Simulation summary

crystal, space group, method, remark, result
Ru3Co2, I4/mmm, PBEsol+DMFT, -, largest lasting moment of a d shell in the paramagnet 0.569 μB; largest instantaneous moment of a d shell 1.588 μB; mass enhancement of the quasiparticles 1.684
PdCu15, P-6m2, SevenNet-0 (machine-learned potential), -, formation energy -0.02 eV per atom
La4HfZrO10, Amm2, MACE-MPA-0 (machine-learned potential), without LO-TO splitting, highest zone-center phonon frequency 655 cm⁻¹
Ti3Ta2AlC2, P3m1, TASK, -, density of states within about 0.2 eV of the Fermi level 0.606 states/eV per atom
Ir3Rh2, I4/mmm, r2SCAN, -, calculated band gap 0.00 eV
Ti2Cr, I4/mmm, SCAN, -, density of states within about 0.2 eV of the Fermi level 1.549 states/eV per atom; mean Fermi velocity 2.553 10⁵ m/s
Mg4Hf4Cu3AgCd4, P-43m, r2SCAN, -, density 8.804 g/cm³; mean distance to the nearest neighbour 2.855 Å; lattice constant a 6.650 Å; mean distance from the Cd site to its 8 nearest neighbours 2.880 Å
Hf4C2AsS, P-6m2, revTPSS, -, reflectance at 589 nm 45.70 %; refractive index at 589 nm 2.933; extinction coefficient at 589 nm 2.477; refractive index at 193 nm 2.261; extinction coefficient at 193 nm 2.029